Computed values

With HSE, we obtain for the (100) surface of Sr3Cu2Ga7 (space group C2/m) (thickness t = 4.6 Å) (remark: doubtful: it includes the strain energy of another functional's geometry) a surface energy of 0.70 J/m2.
With PBEsol+D3(BJ), we obtain for a substitutional gold impurity at the silver site (site 3 of 4) in Ag4Cu5 (space group P3m1) (dopant: Au, 25%) a density of states within about 0.4 eV of the Fermi level of 0.283 states/eV per atom.
Calculations on Ta5Cu (space group C2/m) with SevenNet-l3i5 (machine-learned potential) (remark: doubtful: it relaxed to a cell whose proportions differ from the given one's by over 8%) yield a bulk modulus of 193 GPa.
With GGA-PBEsol, we obtain for the (11-20) surface of TiTaAlN (space group P-6m2) (thickness t = 6.0 Å) a work function of 3.65 eV.
Calculations on the (11-20) surface of ZrAuIn (space group P63mc) (thickness t = 9.1 Å) with HISS yield a work function of 4.39 eV.
With LDA, we obtain for a neutral Se vacancy in RuSe2 (space group Pa-3) (24-atom cell, Se-rich) (remark: doubtful: it includes the strain energy of another functional's geometry) a formation energy of 4.38 eV.
With GGA-PBEsol, we obtain for the neutral scandium vacancy in YScSn (space group P4/nmm) (calculated in a cell of 24 atoms) a density of states within about 0.4 eV of the Fermi level of 1.164 states/eV per atom.
Calculations on the (101) surface of LaPd4In2 (space group I4/mmm) (thickness t = 8.7 Å) with r²SCAN yield a mean distance to the nearest neighbour of 2.748 Å, a distance between the film's outermost nuclei of 6.835 Å and a shortest distance between two atoms of 2.695 Å.